Calculated properties

Within GGA-PBE, a free-standing 2D crystal of MnZnPCl (remark: not the ground state; doubtful) is found to have an ionization potential of 4.67 eV.
Within r²SCAN, a sheet of WS2 is found to have an ionization potential of 5.92 eV.
Within HSE06, a sheet of ZnSn3O4 (remark: doubtful) is found to have an ionization potential of 5.84 eV.
A sheet of Ge2PBr (+2% biaxial strain in its plane) was studied in GGA-PBEsol, where its ionization potential equals 5.46 eV.
A free-standing 2D crystal of ordered Sn0.5Ge0.5Te was studied in PBE0@PBE (remark: doubtful), where its ionization potential equals 4.27 eV.
Within LDA, a free-standing 2D crystal of GeBiSbTe4 (+1% biaxial strain in its plane) (remark: doubtful: the k-points may have missed a band edge, or a crossing of bands) is found to have an ionization potential of 5.55 eV.
A free-standing 2D crystal of vanadium disulfide (VS2) was studied in r²SCAN, where its ionization potential equals 6.26 eV.
A free-standing 2D crystal of lead(II) oxide (PbO) was studied in r²SCAN+D3(BJ), where its ionization potential equals 4.98 eV.
A sheet of WMoTe4 was studied in HSE06@PBE, where its ionization potential equals 4.87 eV.
Within AM05, a free-standing 2D crystal of ordered ScSbS1.5Te1.5 is found to have an ionization potential of 5.01 eV.
A sheet of HfSe2 was studied in HSE06, where its ionization potential equals 5.96 eV.
A free-standing 2D crystal of tin monoxide (SnO) was studied in LDA, where its ionization potential equals 5.70 eV.
A free-standing 2D crystal of ordered In0.5Ga0.5Se was studied in r²SCAN+rVV10 (remark: doubtful), where its ionization potential equals 6.36 eV.
A free-standing 2D crystal of Bi3SbTe6 (-1.2% biaxial strain in its plane) was studied in GGA-PBE, where its ionization potential equals 5.09 eV.
Within GGA-PBE, a free-standing 2D crystal of titanium disulfide (TiS2) is found to have an ionization potential of 5.78 eV.
A sheet of ScInSe3 was studied in GGA-PBE (remark: doubtful), where its ionization potential equals 4.83 eV.